Simulation summary

1. PdP [P63/mmc]: r2SCAN ρ_calc 7.33 g/cm^3, decomposition energy (negative if stable) 235 meV atom⁻¹, cohesive energy 4.01 eV/atom, N(E_F) 0.40 per eV per atom
2. Sr3CdZn5O9 [#9]: r2SCAN net spin moment 0.00 μB per atom
3. LaRh [Cmcm]: r2SCAN net spin moment 0.00 μB per atom
4. MgHgCd [#107]: PBEsol net spin moment 0.00 μB per atom